Calculated properties

WC gives Sc₄As₃Se (Pm-3m) an electronic DOS in a window of about ±0.4 eV centered on the Fermi energy of 0.272 states/eV per atom.